tetragonal CeAuSb₂ [#129] by r²SCAN+rVV10 => mean net atomic charge of Ce from Bader analysis 1.48 e, mean net atomic charge of Au from Bader analysis -0.59 e, mean net atomic charge of Sb from Bader analysis -0.45 e
orthorhombic CuInGa₂ [#63] by r2SCAN => mean net atomic charge of Cu from Bader analysis -0.40 e, mean net atomic charge of In from Bader analysis 0.40 e, mean net atomic charge of Ga from Bader analysis 0.00 e
Mn2FeAl [Pmmm] by r2SCAN => mean net atomic charge of Mn from Bader analysis -0.13 e, mean net atomic charge of Fe from Bader analysis -0.58 e, mean net atomic charge of Al from Bader analysis 0.84 e
monoclinic PtAg₆Au₅ [#12] by r2SCAN => mean net atomic charge of Pt from Bader analysis -0.29 e, mean net atomic charge of Ag from Bader analysis 0.18 e, mean net atomic charge of Au from Bader analysis -0.16 e
tetragonal PtIn₄ [#139] by r2SCAN => mean net atomic charge of Pt from Bader analysis -1.28 e, mean net atomic charge of In from Bader analysis 0.32 e
MgRuSn [I4mm] by r2SCAN => mean net atomic charge of Mg from Bader analysis 1.59 e, mean net atomic charge of Ru from Bader analysis -1.37 e, mean net atomic charge of Sn from Bader analysis -0.22 e
orthorhombic Sr₂MgBiSb [#36] by r²SCAN+rVV10 => mean net atomic charge of Sr from Bader analysis 1.39 e, mean net atomic charge of Mg from Bader analysis 1.48 e, mean net atomic charge of Bi from Bader analysis -2.12 e, mean net atomic charge of Sb from Bader analysis -2.15 e
Na4PbSi2Te6 [C2] by r²SCAN+rVV10 => mean net atomic charge of Na from Bader analysis 0.85 e, mean net atomic charge of Pb from Bader analysis 0.80 e, mean net atomic charge of Si from Bader analysis 0.79 e, mean net atomic charge of Te from Bader analysis -0.96 e
monoclinic AgRhS₂ [#11] by r2SCAN => mean net atomic charge of Ag from Bader analysis 0.31 e, mean net atomic charge of Rh from Bader analysis 0.64 e, mean net atomic charge of S from Bader analysis -0.48 e
tetragonal Hf₄GeAs [#124] by r2SCAN => mean net atomic charge of Hf from Bader analysis 0.79 e, mean net atomic charge of Ge from Bader analysis -1.62 e, mean net atomic charge of As from Bader analysis -1.54 e
monoclinic NaIn₂MoF₈ [#12] by r²SCAN+U => mean net atomic charge of Na from Bader analysis 0.91 e, mean net atomic charge of In from Bader analysis 1.56 e, mean net atomic charge of Mo from Bader analysis 2.16 e, mean net atomic charge of F from Bader analysis -0.77 e
rhombohedral CsNpTeSe [#160] by r²SCAN+rVV10 => mean net atomic charge of Cs from Bader analysis 0.76 e, mean net atomic charge of Np from Bader analysis 1.74 e, mean net atomic charge of Te from Bader analysis -1.21 e, mean net atomic charge of Se from Bader analysis -1.29 e
Hf3Zr3MnBi2 [P-62m] by r2SCAN => mean net atomic charge of Hf from Bader analysis 0.77 e, mean net atomic charge of Zr from Bader analysis 1.04 e, mean net atomic charge of Mn from Bader analysis -2.02 e, mean net atomic charge of Bi from Bader analysis -1.70 e
CuCo3S8 [R-3] by r2SCAN => mean net atomic charge of Cu from Bader analysis 0.66 e, mean net atomic charge of Co from Bader analysis 0.75 e, mean net atomic charge of S from Bader analysis -0.36 e
trigonal RbTl₃Cr₂Cl₉ [#164] by r²SCAN+U+rVV10 => mean net atomic charge of Rb from Bader analysis 0.88 e, mean net atomic charge of Tl from Bader analysis 0.79 e, mean net atomic charge of Cr from Bader analysis 1.54 e, mean net atomic charge of Cl from Bader analysis -0.70 e
CsScMo2O8 [P-3m1] by r2SCAN => mean net atomic charge of Cs from Bader analysis 0.91 e, mean net atomic charge of Sc from Bader analysis 2.20 e, mean net atomic charge of Mo from Bader analysis 2.73 e, mean net atomic charge of O from Bader analysis -1.07 e
rhombohedral YO [#166] by r2SCAN => mean net atomic charge of Y from Bader analysis 1.51 e, mean net atomic charge of O from Bader analysis -1.51 e
tetragonal Rb₂CrH₅ [#123] by r2SCAN => mean net atomic charge of Rb from Bader analysis 0.81 e, mean net atomic charge of Cr from Bader analysis 1.28 e, mean net atomic charge of H from Bader analysis -0.58 e
tetragonal BiZnO₂F [#99] by r2SCAN => mean net atomic charge of Bi from Bader analysis 1.94 e, mean net atomic charge of Zn from Bader analysis 1.38 e, mean net atomic charge of O from Bader analysis -1.25 e, mean net atomic charge of F from Bader analysis -0.82 e
orthorhombic MgHfO₃ [#63] by r2SCAN => mean net atomic charge of Mg from Bader analysis 1.77 e, mean net atomic charge of Hf from Bader analysis 2.70 e, mean net atomic charge of O from Bader analysis -1.49 e
orthorhombic CaInGaSn [#47] by r2SCAN => mean net atomic charge of Ca from Bader analysis 1.31 e, mean net atomic charge of In from Bader analysis -0.20 e, mean net atomic charge of Ga from Bader analysis -0.45 e, mean net atomic charge of Sn from Bader analysis -0.66 e
tetragonal Ta₂NbW [#123] by r2SCAN => mean net atomic charge of Ta from Bader analysis 0.32 e, mean net atomic charge of Nb from Bader analysis 0.12 e, mean net atomic charge of W from Bader analysis -0.77 e
orthorhombic Y₂Zn₃Ge [#25] by r2SCAN => mean net atomic charge of Y from Bader analysis 1.68 e, mean net atomic charge of Zn from Bader analysis -0.68 e, mean net atomic charge of Ge from Bader analysis -1.32 e
MnCoIr6 [P4/mmm] by r2SCAN => mean net atomic charge of Mn from Bader analysis 1.02 e, mean net atomic charge of Co from Bader analysis 0.63 e, mean net atomic charge of Ir from Bader analysis -0.28 e
orthorhombic NiAuGa [#63] by r2SCAN => mean net atomic charge of Ni from Bader analysis -0.19 e, mean net atomic charge of Au from Bader analysis -0.29 e, mean net atomic charge of Ga from Bader analysis 0.48 e
orthorhombic Rb₃Mn₂Br₄Cl₃ [#71] by r²SCAN+U+rVV10 => mean net atomic charge of Rb from Bader analysis 0.87 e, mean net atomic charge of Mn from Bader analysis 1.41 e, mean net atomic charge of Br from Bader analysis -0.76 e, mean net atomic charge of Cl from Bader analysis -0.79 e
SrAuZn [C2/m] by r2SCAN => mean net atomic charge of Sr from Bader analysis 1.38 e, mean net atomic charge of Au from Bader analysis -1.20 e, mean net atomic charge of Zn from Bader analysis -0.18 e
Mg(BF4)2 [C2/m] by r²SCAN+rVV10 => mean net atomic charge of Mg from Bader analysis 1.82 e, mean net atomic charge of B from Bader analysis 2.53 e, mean net atomic charge of F from Bader analysis -0.86 e
tetragonal Sr₂Pt₄As₂P [#119] by r2SCAN => mean net atomic charge of Sr from Bader analysis 1.44 e, mean net atomic charge of Pt from Bader analysis -0.59 e, mean net atomic charge of As from Bader analysis -0.15 e, mean net atomic charge of P from Bader analysis -0.24 e
hexagonal Ta₂S₃ [#182] by r2SCAN => mean net atomic charge of Ta from Bader analysis 1.63 e, mean net atomic charge of S from Bader analysis -1.09 e
Gd2S3-type Sc₂O₃ by r2SCAN => mean net atomic charge of Sc from Bader analysis 2.06 e, mean net atomic charge of O from Bader analysis -1.37 e
YAsS [Pnma] by r2SCAN => mean net atomic charge of Y from Bader analysis 1.94 e, mean net atomic charge of As from Bader analysis -0.57 e, mean net atomic charge of S from Bader analysis -1.37 e